Simulation summary

| Formula | Case | Method | Nearest-neighbour C_ads–Ru_surf distance [Å] | Length of the C–C bond in the adsorbed state [Å] | Carbon–hydrogen bond length in the adsorbate [Å] |
|---|---|---|---|---|---|
| adsorbed CHC on Ru(0001) with preadsorbed CO at 3.9 per nm² | A = 1.02 nm² | rev-vdW-DF2 | 1.97 | 1.40 | 1.09 |